crystal	symmetry	functional	result
Be₃CdSe₂Te₂	Fmm2	MACE-MPA-0 (machine-learned potential)	polycrystalline shear modulus in the Voigt-Reuss-Hill approximation 31.21 GPa; E_Hill 80.47 GPa; maximum zone-centre phonon frequency ω_max of the modelled cell 486.9 cm-1; excess enthalpy over a mechanical mixture of P4̄m2 Be₂SeTe and P4̄m2 Cd₂SeTe 48.88 meV atom⁻¹; Hill-averaged Poisson ratio 0.289; polycrystalline longitudinal elastic wave velocity vl 4.591 km s⁻¹
Ta₃Cr	P4/mmm	r2SCAN	polycrystalline shear modulus in the Voigt-Reuss-Hill approximation 55.33 GPa; E_Hill 152.6 GPa; elastic stiffness constant C11 274.2 GPa; elastic stiffness constant C12 193.7 GPa; elastic stiffness constant C13 164.8 GPa; elastic stiffness constant C33 300.5 GPa
PdCuAsO	P4/nmm	MACE-MPA-0 (machine-learned potential)	polycrystalline shear modulus in the Voigt-Reuss-Hill approximation 14.01 GPa; E_Hill 38.65 GPa; elastic stiffness constant C11 113.4 GPa; elastic stiffness constant C12 79.90 GPa; elastic stiffness constant C13 33.51 GPa; elastic stiffness constant C33 46.00 GPa
K2Rb2SeSO6	P3m1	PBEsol	polycrystalline shear modulus in the Voigt-Reuss-Hill approximation 8.67 GPa; E_Hill 23.43 GPa; elastic stiffness constant C11 48.23 GPa; elastic stiffness constant C12 23.12 GPa; elastic stiffness constant C13 17.10 GPa; elastic stiffness constant C33 32.30 GPa